Simulation summary

Calculations on Mg2MnHgTe4 in P3m1 with PBEsol+SOC (remark: not the ground state) yield a largest spin moment on one atom of 4.303 μB and a largest orbital moment on one atom, in size of 0.022 μB.